First-principles data

Formula; Case; Functional; Remark; log10 of the upper limit to the rate constant in s⁻¹ at 300 °C in 100 Pa of N2
the gas-phase reaction CH3C(O)CHCCH2 → CH2CCHCO + CH3; -; a collision-limit estimate on CCSD(T)//PBE0-D3(BJ) with Lindemann falloff; not checked against measurements; -13.7
the gas-phase reaction BBr3 → BBr2 + Br; -; a collision-limit estimate on CCSD(T)//PBE0-D3(BJ) with Lindemann falloff; not checked against measurements; -23.8
gas-phase reaction Al(CH3)Cl2 → Al(CH3)Cl + Cl; -; a collision-limit estimate on r²SCAN-D4//PBE0-D3(BJ) with Lindemann falloff; not checked against measurements; -27.3
gas-phase reaction Zr(N(CH3)2)4 → Zr(CH3NCH2)(N(CH3)2)2 + HN(CH3)2; -; transition-state theory on PBE0-D3(BJ) with Lindemann falloff; "the same calculation in ωB97M-V missed its lab check on main-group rates; the saddle lies below the separated products"; -2.3
gas-phase reaction Al(CH3CH(CH3)O)(CH3)2 → Al(CH3)2 + CH3CH(CH3)O; -; a collision-limit estimate on CCSD(T)//PBE0-D3(BJ) with Lindemann falloff; not checked against measurements; -26.6
gas-phase reaction SiCl3OCH3 → SiCl3OCH2 + H; -; a collision-limit estimate on CCSD(T)//PBE0-D3(BJ) with Lindemann falloff; not checked against measurements; -20.3
the gas-phase reaction MoOBr3 → MoOBr2 + Br; -; a collision-limit estimate on CCSD(T)//PBE0-D3(BJ) with Lindemann falloff; not checked against measurements; -8.6
gas-phase reaction CoH(PF3)4 → CoH(PF3)3 + PF3; -; a collision-limit estimate on CCSD(T)//PBE0-D3(BJ) with Lindemann falloff; not checked against measurements; 1.9
the gas-phase reaction SiH2Cl2 → SiHCl2 + H; -; a collision-limit estimate on CCSD(T)//PBE0-D3(BJ) with Lindemann falloff; not checked against measurements; -20.2
gas-phase reaction Al(N(CH3)2)2(EtCp) → Al(N(CH3)2)2 + EtCp; -; a collision-limit estimate on PBE0-D3(BJ) with Lindemann falloff; not checked against measurements; -6.8
the gas-phase reaction cyclo[CH(CH(CH3)2)CH2CH2CH(CH3)CH2CH2] → cyclo[CH(CH3)CH2CH2CHCH2CH2] + CH3CHCH3; -; a collision-limit estimate on ωB97M-V//PBE0-D3(BJ) with Lindemann falloff; not checked against measurements; -10.1
gas-phase reaction Al(hfac)I2 → AlI2 + hfac; hfac: hexafluoroacetylacetonate; a collision-limit estimate on ωB97M(2)//PBE0-D3(BJ) with Lindemann falloff; not checked against measurements; -28.7
gas-phase reaction BCl3 → BCl2 + Cl; -; a collision-limit estimate on r²SCAN-D4//PBE0-D3(BJ) with Lindemann falloff; not checked against measurements; -30.2
gas-phase reaction ZrI4 → ZrI3 + I; -; a collision-limit estimate on PBE0-D3(BJ) with Lindemann falloff; not checked against measurements; -13.4
gas-phase reaction Sc(MeCp)3 → Sc(cyclo[C(CH2)CHCHCHCH])(MeCp) + MeCpH; MeCpH: 1-methylcyclopentadiene; transition-state theory on ωB97M(2)//PBE0-D3(BJ) with Lindemann falloff; "the same calculation in ωB97M-V missed its lab check on main-group rates; the saddle lies below the separated products; a bond opens before this saddle, over an unknown barrier"; -4.6
gas-phase reaction Al(N(CH3)2)2(hfac) → Al(N(CH3)2)(hfac) + N(CH3)2; hfac: hexafluoroacetylacetonate; a collision-limit estimate on CCSD(T)//PBE0-D3(BJ) with Lindemann falloff; not checked against measurements; -6.8
gas-phase reaction CHICO → CHCO + I; -; a collision-limit estimate on CCSD(T)//PBE0-D3(BJ) with Lindemann falloff; not checked against measurements; -7.7
the gas-phase reaction Al(N(CH3)2)2(acac) → Al(N(CH3)2)(CH3N)(acac) + CH3; acac: acetylacetonate; a collision-limit estimate on PBE0-D3(BJ) with Lindemann falloff; not checked against measurements; -12.2
gas-phase reaction HCOOH → HCO + OH; -; a collision-limit estimate on ωB97M(2)//PBE0-D3(BJ) with Lindemann falloff; not checked against measurements; -27.4
gas-phase reaction CH3CH2NHCH3 → CH3CH2NH + CH3; -; a collision-limit estimate on r²SCAN-D4//PBE0-D3(BJ) with Lindemann falloff; not checked against measurements; -9.0
gas-phase reaction HfCl3 → HfCl2 + Cl; -; a collision-limit estimate on PBE0-D3(BJ) with Lindemann falloff; not checked against measurements; -31.9
gas-phase reaction PtO2 → PtO + O; -; a collision-limit estimate on ωB97M(2)//PBE0-D3(BJ) with Lindemann falloff; not checked against measurements; -34.8
gas-phase reaction CuCl → Cu + Cl; -; a collision-limit estimate on r²SCAN-D4//PBE0-D3(BJ) with Lindemann falloff; not checked against measurements; -26.8
the gas-phase reaction Al(N(CH3)2)F2 → AlF2 + N(CH3)2; -; a collision-limit estimate on CCSD(T)//PBE0-D3(BJ) with Lindemann falloff; not checked against measurements; -16.4
the gas-phase reaction Cu(hfac)(vtms) → Cu(hfac) + vtms; hfac: hexafluoroacetylacetonate, vtms: vinyltrimethylsilane, SiC5H12; a collision-limit estimate on ωB97M-V//PBE0-D3(BJ) with Lindemann falloff; not checked against measurements; 4.4
gas-phase reaction Al(N(CH3)2)2F → Al(N(CH3)2)F + N(CH3)2; -; a collision-limit estimate on ωB97M(2)//PBE0-D3(BJ) with Lindemann falloff; not checked against measurements; -15.0
the gas-phase reaction CF3C(O)CCOH → OHCCCO + CF3; -; a collision-limit estimate on PBE0-D3(BJ) with Lindemann falloff; not checked against measurements; -5.7
gas-phase reaction WOF4 → WOF3 + F; -; a collision-limit estimate on PBE0-D3(BJ) with Lindemann falloff; not checked against measurements; -29.4
gas-phase reaction SiFI3 → SiFI2 + I; -; a collision-limit estimate on ωB97M(2)//PBE0-D3(BJ) with Lindemann falloff; not checked against measurements; -11.2
gas-phase reaction Ta((CH3)3CN)(N(CH3)2)3 → Ta(CH3C(CH3)N)(N(CH3)2)3 + CH3; -; a collision-limit estimate on ωB97M-V//PBE0-D3(BJ) with Lindemann falloff; not checked against measurements; -7.9
gas-phase reaction WOF2 → WOF + F; -; a collision-limit estimate on r²SCAN-D4//PBE0-D3(BJ) with Lindemann falloff; "not checked against measurements; the products need a change of spin"; -39.3
the gas-phase reaction SiF3I → SiF3 + I; -; a collision-limit estimate on CCSD(T)//PBE0-D3(BJ) with Lindemann falloff; not checked against measurements; -14.6